Simulation summary

Q: What does hybrid DFT (HSE06) give for potassium at the silicon position (K$_{\mathrm{Si}}$) in alpha-Si$_{3}$N$_{4}$ (Wyckoff position 6c, coordinated by 4 N at an average distance of 1.74 Å) (remark: this charge state isn't settled)?
A: The closest potassium–nitrogen distance, charge state +1 is 2.52 Å, the off-centre displacement of the K atom at charge +1 is 2.92 Å, the closest potassium–nitrogen distance, charge state 0 is 2.49 Å, the off-centre displacement of the K atom at charge 0 is 2.39 Å, the closest potassium–nitrogen distance, charge state -1 is 2.51 Å and the off-centre displacement of the K atom at charge -1 is 2.30 Å.